First-principles data

[r2SCAN+rVV10] Y3AsTe3 (P21/m): bulk modulus = 45 GPa
[r2SCAN] CrMn5O8 (C2/m): density ρ = 4.93 g/cm³, formation energy ΔEcp relative to the most competing phases = 12 meV atom⁻¹, cohesive energy (E_coh) = 5.16 eV atom⁻¹
[r2SCAN] ZrVF6 (Fm-3m): density ρ = 3.15 g/cm³, formation energy ΔEcp relative to the most competing phases = 0 meV atom⁻¹, cohesive energy (E_coh) = 5.62 eV atom⁻¹
[r2SCAN] F5LiZn2 (C2/c): average volume per atom = 11.0 Å³ per atom